Calculated properties

[DFT-r2SCAN] Sc2WC2 [C2/c]: absorptive part of the interband relative permittivity at 0.5 eV = 45, absorptive part of the interband relative permittivity at 0.75 eV = 31, absorptive part of the interband relative permittivity at 1 eV = 25, absorptive part of the interband relative permittivity at 1.25 eV = 20, absorptive part of the interband relative permittivity at 1.5 eV = 16, absorptive part of the interband relative permittivity at 2 eV = 10
[DFT-r2SCAN] VMnGa₂ intermetallic [P4/mmm]: absorptive part of the interband relative permittivity at 3 eV = 15, absorptive part of the interband relative permittivity at 5 eV = 13
[DFT-r2SCAN] MgPd9Te2 [P4/mmm]: absorptive part of the interband relative permittivity at 0.5 eV = 70, absorptive part of the interband relative permittivity at 0.75 eV = 57, absorptive part of the interband relative permittivity at 1 eV = 35, absorptive part of the interband relative permittivity at 1.25 eV = 32, absorptive part of the interband relative permittivity at 1.5 eV = 34, absorptive part of the interband relative permittivity at 2 eV = 30
[DFT-r2SCAN] Pd9Zn2Bi [P4/mmm]: absorptive part of the interband relative permittivity at 0.5 eV = 78, absorptive part of the interband relative permittivity at 0.75 eV = 52, absorptive part of the interband relative permittivity at 1 eV = 44, absorptive part of the interband relative permittivity at 1.25 eV = 38, absorptive part of the interband relative permittivity at 1.5 eV = 39, absorptive part of the interband relative permittivity at 2 eV = 26
[DFT-r2SCAN] LaAu₈Zn₄ intermetallic [I4/mmm]: absorptive part of the interband relative permittivity at 3 eV = 5.9, absorptive part of the interband relative permittivity at 5 eV = 5.9
[DFT-r2SCAN] ZrAuGe (zirconium gold germanide) [Pnma]: absorptive part of the interband relative permittivity at 0.5 eV = 45, absorptive part of the interband relative permittivity at 0.75 eV = 33, absorptive part of the interband relative permittivity at 1 eV = 23, absorptive part of the interband relative permittivity at 1.25 eV = 21, absorptive part of the interband relative permittivity at 1.5 eV = 22, absorptive part of the interband relative permittivity at 2 eV = 22
[DFT-r2SCAN] BaCuZnGe₂ (barium copper zinc germanide) [I4̄m2]: absorptive part of the interband relative permittivity at 3 eV = 14, absorptive part of the interband relative permittivity at 5 eV = 7.9
[DFT-r2SCAN] Ta6MnGa2 [P-62m]: absorptive part of the interband relative permittivity at 0.5 eV = 64, absorptive part of the interband relative permittivity at 0.75 eV = 32, absorptive part of the interband relative permittivity at 1 eV = 36, absorptive part of the interband relative permittivity at 1.25 eV = 30, absorptive part of the interband relative permittivity at 1.5 eV = 24, absorptive part of the interband relative permittivity at 2 eV = 27
[r2SCAN+rVV10] Ta2IrSe6 [C2/m]: absorptive part of the interband relative permittivity at 3 eV = 10, absorptive part of the interband relative permittivity at 5 eV = 11
[DFT-r2SCAN] Hf₂PdZn₁₆ intermetallic [R3m]: absorptive part of the interband relative permittivity at 3 eV = 23, absorptive part of the interband relative permittivity at 5 eV = 7.8
[DFT-r2SCAN] Zr₅MoRh₄ intermetallic [P4/mmm]: absorptive part of the interband relative permittivity at 0.5 eV = 72, absorptive part of the interband relative permittivity at 0.75 eV = 51, absorptive part of the interband relative permittivity at 1 eV = 38, absorptive part of the interband relative permittivity at 1.25 eV = 31, absorptive part of the interband relative permittivity at 1.5 eV = 24, absorptive part of the interband relative permittivity at 2 eV = 17
[DFT-r2SCAN] RhCu₆ intermetallic [R3̄m]: absorptive part of the interband relative permittivity at 0.5 eV = 93, absorptive part of the interband relative permittivity at 0.75 eV = 53, absorptive part of the interband relative permittivity at 1 eV = 46, absorptive part of the interband relative permittivity at 1.25 eV = 43, absorptive part of the interband relative permittivity at 1.5 eV = 33, absorptive part of the interband relative permittivity at 2 eV = 18
[DFT-r2SCAN] La₂Pd₃Ga₅ intermetallic [Ibam]: absorptive part of the interband relative permittivity at 3 eV = 11, absorptive part of the interband relative permittivity at 5 eV = 7.5
[DFT-r2SCAN] Nd₂MgCu₂ intermetallic [P4/mbm]: absorptive part of the interband relative permittivity at 3 eV = 11, absorptive part of the interband relative permittivity at 5 eV = 5.8
[DFT-r2SCAN] TaP4 [C2/c]: absorptive part of the interband relative permittivity at 0.5 eV = 31, absorptive part of the interband relative permittivity at 0.75 eV = 21, absorptive part of the interband relative permittivity at 1 eV = 10, absorptive part of the interband relative permittivity at 1.25 eV = 9.9, absorptive part of the interband relative permittivity at 1.5 eV = 13, absorptive part of the interband relative permittivity at 2 eV = 13
[r2SCAN+U] Sr₃CuFe₂O₉ (strontium copper iron oxide) [P3̄m1]: absorptive part of the interband relative permittivity at 0.5 eV = 13, absorptive part of the interband relative permittivity at 0.75 eV = 7.5, absorptive part of the interband relative permittivity at 1 eV = 6.6, absorptive part of the interband relative permittivity at 1.25 eV = 6.9, absorptive part of the interband relative permittivity at 1.5 eV = 5.1, absorptive part of the interband relative permittivity at 2 eV = 3.8
[DFT-r2SCAN] Y4AlSe3 [Pm-3m]: absorptive part of the interband relative permittivity at 0.5 eV = 23, absorptive part of the interband relative permittivity at 0.75 eV = 35, absorptive part of the interband relative permittivity at 1 eV = 19, absorptive part of the interband relative permittivity at 1.25 eV = 21, absorptive part of the interband relative permittivity at 1.5 eV = 12, absorptive part of the interband relative permittivity at 2 eV = 7.4
[DFT-r2SCAN] Mg₆Ag₁₀Ga intermetallic [P3̄1m]: absorptive part of the interband relative permittivity at 3 eV = 4.4, absorptive part of the interband relative permittivity at 5 eV = 2.8
[DFT-r2SCAN] Sr₃Sn₂N₂ (strontium tin nitride) [I4/mmm]: absorptive part of the interband relative permittivity at 3 eV = 8.5, absorptive part of the interband relative permittivity at 5 eV = 4.2
[DFT-r2SCAN] SrNi4Sb12 [Im-3]: absorptive part of the interband relative permittivity at 0.5 eV = 80, absorptive part of the interband relative permittivity at 0.75 eV = 44, absorptive part of the interband relative permittivity at 1 eV = 30, absorptive part of the interband relative permittivity at 1.25 eV = 34, absorptive part of the interband relative permittivity at 1.5 eV = 31, absorptive part of the interband relative permittivity at 2 eV = 25
[DFT-r2SCAN] Sr₂Ni₄ZnGe₃ (strontium nickel zinc germanide) [P4̄m2]: absorptive part of the interband relative permittivity at 0.5 eV = 75, absorptive part of the interband relative permittivity at 0.75 eV = 45, absorptive part of the interband relative permittivity at 1 eV = 26, absorptive part of the interband relative permittivity at 1.25 eV = 21, absorptive part of the interband relative permittivity at 1.5 eV = 17, absorptive part of the interband relative permittivity at 2 eV = 13
[DFT-r2SCAN] YRhSn intermetallic [P6̄2m]: absorptive part of the interband relative permittivity at 0.5 eV = 30, absorptive part of the interband relative permittivity at 0.75 eV = 20, absorptive part of the interband relative permittivity at 1 eV = 18, absorptive part of the interband relative permittivity at 1.25 eV = 17, absorptive part of the interband relative permittivity at 1.5 eV = 19, absorptive part of the interband relative permittivity at 2 eV = 17
[r2SCAN+rVV10] Y3Se2S2 [C2/m]: absorptive part of the interband relative permittivity at 0.5 eV = 5.7, absorptive part of the interband relative permittivity at 0.75 eV = 3.4, absorptive part of the interband relative permittivity at 1 eV = 3.2, absorptive part of the interband relative permittivity at 1.25 eV = 2.2, absorptive part of the interband relative permittivity at 1.5 eV = 0.95, absorptive part of the interband relative permittivity at 2 eV = 0.61
[r2SCAN+rVV10] La₄GaBiN (lanthanum gallium bismuth nitride) [Cmcm]: absorptive part of the interband relative permittivity at 3 eV = 10, absorptive part of the interband relative permittivity at 5 eV = 8.3
[r2SCAN+rVV10] Ti₃IrS₈ (titanium iridium sulfide) [R3̄m]: absorptive part of the interband relative permittivity at 3 eV = 5.5, absorptive part of the interband relative permittivity at 5 eV = 9.4
[DFT-r2SCAN] Y₂CoGaC (yttrium cobalt gallium carbide) [P4/mmm]: absorptive part of the interband relative permittivity at 3 eV = 11, absorptive part of the interband relative permittivity at 5 eV = 5.2
[DFT-r2SCAN] Y2CoIn [P4/mmm]: absorptive part of the interband relative permittivity at 3 eV = 19, absorptive part of the interband relative permittivity at 5 eV = 7.0
[DFT-r2SCAN] Sr6PtAu5 [Cmmm]: absorptive part of the interband relative permittivity at 3 eV = 7.1, absorptive part of the interband relative permittivity at 5 eV = 4.2
[DFT-r2SCAN] hexagonal perovskite barium vanadium sulfide: absorptive part of the interband relative permittivity at 0.5 eV = 22, absorptive part of the interband relative permittivity at 0.75 eV = 13, absorptive part of the interband relative permittivity at 1 eV = 7.9, absorptive part of the interband relative permittivity at 1.25 eV = 3.4, absorptive part of the interband relative permittivity at 1.5 eV = 2.6, absorptive part of the interband relative permittivity at 2 eV = 2.6
[DFT-r2SCAN] Ba2AgZn4Al3 [P-4m2]: absorptive part of the interband relative permittivity at 0.5 eV = 71, absorptive part of the interband relative permittivity at 0.75 eV = 46, absorptive part of the interband relative permittivity at 1 eV = 31, absorptive part of the interband relative permittivity at 1.25 eV = 21, absorptive part of the interband relative permittivity at 1.5 eV = 21, absorptive part of the interband relative permittivity at 2 eV = 18
[DFT-r2SCAN] ScCuAu₄ intermetallic [P4/mmm]: absorptive part of the interband relative permittivity at 0.5 eV = 31, absorptive part of the interband relative permittivity at 0.75 eV = 33, absorptive part of the interband relative permittivity at 1 eV = 28, absorptive part of the interband relative permittivity at 1.25 eV = 21, absorptive part of the interband relative permittivity at 1.5 eV = 22, absorptive part of the interband relative permittivity at 2 eV = 10
[DFT-r2SCAN] La₃Co₂B₂N₃ [I4/mmm]: absorptive part of the interband relative permittivity at 3 eV = 8.3, absorptive part of the interband relative permittivity at 5 eV = 5.7